Simulation summary

Within r²SCAN, W2MoN3 (P4mm) is found to have a magnetic moment per atom of 0.00 μ_B/atom.
tetragonal K2La2O10Ti3 (#139) was studied in r2SCAN+U+rVV10, where its density equals 4.94 g/cc.